With HSE06@PBE, we obtain for the (11-20) surface of CuPt-ordered In$_{0.5}$Al$_{0.5}$P (6.1 Å thin film) a VBM depth below vacuum of 5.88 eV. Calculations on ordered Cd$_{0.2}$Mg$_{0.8}$Te in Cm with PET-OMat-S (machine-learned potential) yield an atomic volume of 34.9 Å³/atom.